Simulation summary

Formula & Symmetry & Case & Theory & Remark & Result \\
\hline
ordered CdSe$_{0.5}$Te$_{0.5}$ & P3m1, no. 156 & - & r2SCAN & - & density 5.592 g/cm³; mean distance to the nearest neighbour 2.706 Å; lattice constant a 4.488 Å; lattice constant c 7.344 Å; mean distance from the Cd site to its 4 nearest neighbours 2.753 Å \\
tantalum vanadium nitride (TaVN$_{2}$) & P$\bar{6}$, no. 174 & - & r2SCAN & - & theoretical band gap 0.00 eV \\
Nb-W-Mo compound NbWMo$_{2}$ & Imm2, no. 44 & - & LDA & - & density of states within about 0.2 eV of the Fermi level 0.477 states/eV per atom; mean Fermi velocity 7.282 10⁵ m/s \\
hafnium niobium sulfide (HfNb$_{2}$S$_{6}$) & P$\bar{3}$1m, no. 162 & - & r2SCAN & doubtful: it includes the strain energy of another functional's geometry & energy of formation -1.32 eV per atom \\
ordered BBr$_{0.5}$I$_{2.5}$ & Pm, no. 6 & pressure: 6 GPa & HSE06+D3 & - & longest distance from Br to its first shell of neighbours 1.885 Å; change in volume -35.05 % \\
Co-Pt compound CoPt$_{3}$ & C2/m, no. 12 & biaxially strained by +3.6% in the (001) plane, cell otherwise fixed & MEAM (force field) & - & lowest optical phonon at the zone centre (negative if imaginary) 81.53 cm⁻¹ \\
MgAuZn & Pm & - & PET-MAD-S 1.6 (machine-learned potential) & without LO-TO splitting & top optical phonon 284 cm⁻¹ \\
SrCaAu2Ga2 & P-3m1 & - & rev-vdW-DF2 & - & density of states within about 0.2 eV of the Fermi level 0.526 states/eV per atom \\
rock-salt SrO & - & - & r2SCAN & - & hole mass (harmonic mean over directions) 0.876 m_e \\
Hf-Ta compound HfTa & Fd$\bar{3}$m, no. 227 & - & HISS & - & volume 20.1 Å³ per atom \\
calcium magnesium oxide (CaMgO$_{2}$) & Pmmn, no. 59 & (001)-plane biaxial strain: +0.8% & r2SCAN+D3(BJ)-ATM & - & theoretical smallest direct gap 5.125 eV \\
Au-Cu-In compound Au$_{4}$CuIn & C2/m, no. 12 & in the unit cell of Au$_{4}$AgIn & optB86b-vdW & - & density of states within about 0.2 eV of the Fermi level 0.330 states/eV per atom \\
Sc7InO12 & Pm & - & SevenNet-0 (machine-learned potential) & - & volume 10.8 Å³ per atom \\
Fe-Al compound Fe$_{4}$Al$_{3}$ & I4/mmm, no. 139 & uniaxially strained by +3% along [001] & MEAM (force field) & - & energy relative to the unstrained cell 3.568 meV/atom; uniaxial stress, positive in tension 3.037 GPa \\
iron titanium silicide (Fe$_{4}$TiSi$_{3}$) & P4/mmm, no. 123 & - & LDA (VWN) & - & theoretical band gap 0.00 eV \\
B1 HfN & - & +5.4% shear, axes [110] and [001] & PBEsol & without LO-TO splitting & top optical phonon 505 cm⁻¹ \\